First-principles data

Formula	Space group	Method	Arithmetic mean of the Voigt and Reuss shear moduli [GPa]	Polycrystalline Young's modulus (Hill) [GPa]	Poisson's ratio (Hill)	Polycrystalline longitudinal sound velocity [km/s]	Transverse wave speed cT in a polycrystalline solid [km/s]	Debye characteristic temperature from elastic data [K]
ordered Mo₀.₅W₀.₅O₂	Cmmm	PET-OMAD-S (machine-learned potential)	128.9	334.8	0.299	7.175	3.844	576.3